Simulation summary

RbBiO3 in R-3 by r2SCAN meta-GGA → volume per atom 18 A^3/atom
tetragonal Mg<sub>2</sub>ZnF<sub>6</sub> in I4<sub>1</sub>/amd by GGA-PBE → volume per atom 13 A^3/atom